1. HfVTe4 (P2/m): HSEsol magnetic moment 0.3 μB per atom
2. GeCrTe3 (R-3), sheet, 2 monolayers: LDA magnetic moment 0.6 μB per atom
3. Ni2PClBr2 (Pmm2), sheet, 1 ML: PBE+D3(BJ) magnetic moment 0.2 μB per atom
4. MnInV2O8 (C2/m): PBE magnetic moment 0.3 μB per atom